{"formula": "Ga2O3 in non-crystalline form", "case": "reaction Ga-O + H2 → Ga-H + H-O of one molecule with one Ga-O bond, single site chosen for a low-energy TS and product: bond length 1.78 Å, Ga under attack bound to 4 O, departing O bound to 2 Ga with a bond angle of 140°", "xc": "r²SCAN+rVV10", "remark": "a learned potential made the glass", "zero-point vibrational energy correction for the pre-reactive complex with respect to the separated molecule and glass [eV]": 0.17}